Simulation summary

## interstitially incorporated Ag in amorphous Ta4N, initially placed in the largest voids and relaxed, averaged over sites
r²SCAN results
remark: a learned potential made the glass
Bader charge of Ag (at rest): -1.13 e
Bader volume of Ag (at rest): 19.0 Å³
magnetic moment of Ag (at rest): 0.0 μB
distance from Ag to its nearest atom (at rest): 2.55 Å

## the reaction MoO(OH)Cl2* → MoO2Cl2* + H* on Mo(321)
RPBE//rev-vdW-DF2 results
activation barrier from the adsorbed reactant: 0.89 eV

## a-InGaZnO4 (cooling rate 270 K/ps), In atom (bonded to 5 O at 2.12 to 2.17 Å), defect-free, melt-quenched sample 2
LAK on r2SCAN geometries results
remark: such values missed their lab check, which had only other elements; a learned potential made the glass
quadrupole coupling C_Q of ¹¹⁵In: 218 MHz

## W(110) surface, no adsorbates or surface termination groups, reaction MoF6 → MoF5* + F* (dissociative adsorption), 1.13 nm² supercell
r2SCAN+rVV10 results
remark: not checked against measurements
reaction energy (from the separated reactants to the product, at the best site found): -5.34 eV

## Re adatom on free-standing graphene with a H-passivated six-atom pore (one ring missing), one H on each of the 6 rim atoms
r2SCAN+rVV10 results
remark: this method missed its lab check; a lower state that displaces an atom of the sheet isn't counted
energy relative to bulk Re (at its deepest site): 7.15 eV
energy relative to an adatom on the pristine sheet (at its deepest site): -0.64 eV

## inward diffusion of O at the Ni-terminated δ-Ni2Si(100) surface, axes b < a < c, the most weakly bound atom of an adsorbed layer of 9.6 O atoms/nm² (5 per cell), with the others left on the surface, from its most stable site on the surface to that up to 2.15 Å deep
rev-vdW-DF2 results
remark: not checked against measurements; metastable, as a structure with another adatom moved lies lower; magnetic, but relaxed without spin; the saddle leads to a state with another adatom moved
rate prefactor (300 °C): 5.5e+12 s⁻¹

## pristine p(2×2)-reconstructed Si(100) with buckled dimers, O atom (bonded to C, and to Si of the surface) of intact adsorbed acetone, 0.85 nm⁻² coverage
PBEsol ΔSCF on r2SCAN+rVV10 geometries results
core-level O 1s binding energy (from the vacuum level of the adsorbate-free surface, calibrated to one measured line): 536.02 eV

## methylated amorphous SiO2 (a model of SiOCH), with 2.8 Si-CH3 and 1.4 OH per nm², reaction O-H* + Ru(EtCp)(dmpd) → O-Ru(dmpd)* + EtCpH (Ru(EtCp)(dmpd) = (2,4-dimethylpentadienyl)(ethylcyclopentadienyl)ruthenium), 1.45 nm² cell
ωB97M-V//r2SCAN+rVV10 results
remark: r2SCAN+rVV10 missed its lab check on barriers; one patch of a glass that a learned potential made; the slab may have a lower form
activation barrier (from the adsorbed state): 2.17 eV
transition-state energy (relative to the separated reactants): 1.08 eV

## INT2 for Si–Ge cleavage by HF in the SiGe cluster model SiH(GeH3)(SiH3)-GeH3 in aqueous solution, 3 further explicit waters, etchant at 1 mol/L, associative path; at this point: with the bond broken and a new group on the center
ωB97M-V/SMD//B3LYP-D4 results
Si-Ge Wiberg bond order (bond to the leaving group): 0.06
intrinsic atomic orbital charge on the central Si: 0.72 e
intrinsic atomic orbital charge on the leaving Ge: -0.25 e
Si-F Wiberg bond order (new bond): 0.55

## a-Mo65O35, quenched from the melt, no thermal motion
LDA + Kubo-Greenwood on PBEsol geometries results
remark: the same calculation in r2SCAN missed its lab check on glasses; a learned potential made the glass
residual resistivity: 206 μΩ cm

## 3C-SiC, Ga_{i} diffusion, path: the lowest for long-range travel, charge +3
r²SCAN results
remark: a rival form or path lies close; not checked against measurements
migration volume (positive if pressure raises the barrier): 1.9 Å³
slope of the migration barrier with tensile biaxial strain in the (001) plane: -36 meV/%
slope of the migration barrier with tensile strain under uniaxial stress along [110] (minimum over orientations): -61 meV/%
slope of the migration barrier with tensile strain under uniaxial stress along [110] (maximum over orientations): 22 meV/%

## gaseous Al(CH2Ph)Cl2, name: (benzyl)dichloroaluminium
binary-encounter-Bethe (BEB) theory on Hartree-Fock orbitals with an ωB97M-V threshold results
remark: not checked against measurements
total electron-impact ionization cross section at 10 eV: 0.361 Å²
total electron-impact ionization cross section at 12 eV: 1.10 Å²
total electron-impact ionization cross section at 15 eV: 3.31 Å²
total electron-impact ionization cross section at 20 eV: 8.50 Å²
total electron-impact ionization cross section at 30 eV: 15.9 Å²
total electron-impact ionization cross section at 50 eV: 22.0 Å²

## amorphous gallium-zinc oxide (1:5 Ga:Zn), O vacancy (charge +1; the missing O was bonded to 4 Zn; nearest metals Zn at 1.8 Å, Zn at 1.9 Å, Zn at 2.0 Å, Zn at 2.4 Å and Zn at 3.1 Å)
HSE06 on r2SCAN geometries results
remark: not checked against measurements; a learned potential made the glass; this form is never the stable one in HSE06
standard deviation of the whole ESR pattern from In, Ga and H hyperfine splittings: 1.4 mT
standard deviation of the whole ESR pattern from In, Ga and H hyperfine splittings (without the nucleus that adds most): 1.2 mT
participation ratio of the spin (as a share of a cell of about 150 atoms): 0.054

## gas-phase ion-pair dissociation e⁻ + MoBr(CO)3 → Mo(CO)3⁺ + Br⁻ + e⁻
PBE0-D3(BJ)//ωB97X-D3(BJ) results
remark: not checked against measurements
thermochemical threshold energy at 0 K: 7.87 eV

## aqueous conversion of [Sr(NH3)(H2O)8]²⁺ (tricapped trigonal prismatic, singlet) to [Sr(NH3)(H2O)7]²⁺ (square antiprismatic, singlet), water gained or lost referenced to the liquid
LC-ωPBE-D3(BJ)/SMD//B3LYP-D4 with no outer waters results
remark: not checked against measurements
standard Gibbs energy change at 25 °C: -12.8 kJ/mol

## gas-phase ion-pair formation e⁻ + ReO2Me → ReO2⁻ + CH3⁺ + e⁻
B2GP-PLYP-D3(BJ)//ωB97X-D3(BJ) results
remark: not checked against measurements
thermochemical threshold energy at 0 K: 10.86 eV

## Ge(110) surface with each topmost Ge atom bonded to one H atom, etch step (*Ge)(*GeH)2GeH + HF(g) + NH3(g) → (*Ge)(*GeH)2GeF + H2(g) + NH3(g) (HF replacing H, with NH3 as the proton's relay), cell area 1.36 nm²
transition-state theory on HSE06-D3(BJ)//r2SCAN+rVV10 results
remark: r2SCAN+rVV10 missed its lab check on barriers
log10 of the rate constant of crossing the barrier in s⁻¹ (from the adsorbed state, 25 °C): -12.6
log10 of the rate constant of crossing the barrier in s⁻¹ (from the adsorbed state, 250 °C): -2.2
log10 of the rate constant of crossing the barrier in s⁻¹ (from the adsorbed state, 600 °C): 3.3

## atomic F adsorbed on TiN(111), with a full layer of F in the places of the next N, coverage 1.08 per nm²
r2SCAN+rVV10 results
remark: an idealized termination; a bond of the surface opens
deformation energy of the surface: 2.13 eV
interaction energy of the deformed adsorbate and surface: -6.26 eV
nonlocal dispersion term of the adsorption energy: -0.12 eV
zero-point energy change on adsorption: 0.06 eV
highest harmonic wavenumber of the adsorbate: 487 cm-1

## initially bare α-MoO3(010), after replacing 3.1 O per nm² by 2 F each, reaction O(surface) + 2 HF(g) → 2 F(surface) + H2O(g), 1.29 nm² cell
r2SCAN+rVV10 results
remark: not checked against measurements; a rebuilt layer, which a real surface needn't reach; the slab may be too thin
mean reaction energy (from zero up to this coverage): -0.41 eV
mean reaction energy (from 1.5 per nm² up to this coverage): -0.51 eV

## N on O's site in amorphous In-Ga-Zn oxide (In:Ga:Zn = 1:2:1), mean over sites
HISS results
remark: a learned potential made the glass; not checked against measurements, and a related check on crystals missed; the sites that gave a value needn't be typical
reaction energy of filling the O vacancy (negative if favourable) (from ½N2, charge 0 when empty and -1 when filled, Fermi level at the conduction band minimum): -0.47 eV
reaction energy of filling the O vacancy (negative if favourable) (from ½N2, charge +2 when empty and -1 when filled, Fermi level at the conduction band minimum): -1.46 eV

## hydroxylated bixbyite In2O3(111), with 3.4 bridging OH per nm², after adsorbing 0.6 HF per nm², 1.78 nm² cell
r2SCAN+rVV10 results
mean Bader charge before the modification (surface O bonded to 1 H of the added atoms): -1.24 e
mean Bader charge after the modification (surface O bonded to 1 H of the added atoms): -1.26 e
mean length of the intact back bonds to In before the modification (surface O bonded to 1 H of the added atoms): 2.126 Å
mean length of the intact back bonds to In after the modification (surface O bonded to 1 H of the added atoms): 2.263 Å

## Al atom occupying an Ni site in amorphous Ni50Zr50, site-averaged
PBEsol on r2SCAN geometries results
remark: not checked against measurements; a learned potential made the glass; only 2 sites gave a value
substitution energy (against bulk Al and bulk Ni): 0.49 eV

## Si3N4 on the polar planes of Al0.25Ga0.75N, N atom (bonded to 3 Si at 1.65 to 1.76 Å; 3.0 Å from the defect's centre; 5.5 Å into the amorphous Si3N4 from the interface at the metal face (0001) of Al0.25Ga0.75N) at an N vacancy (charge +1; 3.4 Å into the amorphous Si3N4 from the interface at the metal face (0001) of Al0.25Ga0.75N) in a stack
r2SCAN ΔSCF on HSE06 geometries results
remark: atoms' shifts narrowly missed their lab check; one small model of the interface
core-level N 1s binding-energy shift (relative to the same atom without the defect): 0.06 eV

## reaction Ru(C6H6)(chd)* → Ru(C6H6)* + chd* on Ru(0001) precovered with 7.5 NH per nm², 1.59 nm² cell, chd: 1,3-cyclohexadiene
harmonic transition-state theory on rev-vdW-DF2 results
remark: this method missed its lab check on clean surfaces' barriers; DFT didn't follow the whole path; may be too fast, as any rise to the separated fragments isn't counted
log10 of the forward rate constant in s⁻¹ (200 °C): -9.7
log10 of the forward rate constant in s⁻¹ (300 °C): -5.7
log10 of the forward rate constant in s⁻¹ (400 °C): -2.8
log10 of the reaction probability per collision from the gas (300 °C, if the layer doesn't block it): -16.4

## the gas-phase dissociative ionization e⁻ + ZnMe(CH2SiMe3) → ZnMe + CH2SiMe3⁺ (rearranged) + 2 e⁻
PBE0-D3(BJ)//ωB97X-D3(BJ) results
remark: not checked against measurements
thermochemical threshold energy at 0 K: 9.47 eV

## L21 Pd2HfAl
HSE06 results
remark: not checked against measurements; the lattice has imaginary phonons at 295 K in one or more functionals
product ρλ of resistivity and mean free path (constant mean free path): 11.7 ×10⁻¹⁶ Ω m²

## S in the symmetric tilt Σ3(112)/[1-10] GB of fcc Rh, area per solute atom of 0.71 nm²
r²SCAN results
remark: this method missed its lab check
segregation energy from a substitutional site in bulk Rh (negative if bound) (most stable site): -1.24 eV

## a free-standing (101) film of 8 cation layers cut from polar orthorhombic (Pca21) ZrO2, polar axis c, with 1 × (F⁻ added on the positive face and O replaced by F on the negative face) per 37 Å² cell
r2SCAN+rVV10 results
remark: not checked against measurements
spacing between cation layers 1 and 2 (counted from the polarization's positive face): 1.674 Å
spacing between cation layers 2 and 3 (counted from the polarization's positive face): 1.838 Å
spacing between cation layers 3 and 4 (counted from the polarization's positive face): 1.832 Å
spacing between cation layers 4 and 5 (counted from the polarization's positive face): 1.837 Å
spacing between cation layers 5 and 6 (counted from the polarization's positive face): 1.794 Å
spacing between cation layers 6 and 7 (counted from the polarization's positive face): 1.934 Å

## AlCl3 adsorption on clean Ia-3 Y2O3(111), coverage 0.52 per nm², reacted: split into AlCl2 (on O and Y) and Cl (on Y), 1 Al-Cl bond opened
rev-vdW-DF2//r2SCAN+rVV10 results
remark: not checked against measurements; counts from the monomer, though the vapour can be largely dimers; other products may be lower
reactive adsorption energy from the gas (negative if exothermic): -4.07 eV

## SrTiO3/BaTiO3 superlattice (perovskite structure, (110) orientation), 1 and 1 cation planes in turn, stress-free, space group Pm, pseudocubic axes a ≤ b
GGA-PBEsol results
remark: not checked against measurements; the cell is polar, so this may be a frozen ferroelectric's response; omits the quantum motion that keeps real SrTiO3 non-polar
ionic polarization from formal charges: 19.0 μC/cm²

## isolated neutral Co–Rb diatomic system, lowest-energy electronic solution found, vs. two non-interacting atoms
scalar-relativistic CCSD(T) results
remark: not checked against measurements
interaction energy (0.35 Å apart): 4474.9 eV
interaction energy (0.4 Å apart): 3082.1 eV
interaction energy (0.45 Å apart): 2211.4 eV
interaction energy (0.5 Å apart): 1619.8 eV
interaction energy (0.6 Å apart): 906.2 eV
interaction energy (0.7 Å apart): 530.6 eV

## the gas-phase dissociative ionization e⁻ + MeNHNH2 → NH2NHCH2 + H⁺ + 2 e⁻, parent molecule: methylhydrazine
ωB97M-V//ωB97X-D3(BJ) results
thermochemical threshold energy at 0 K: 17.34 eV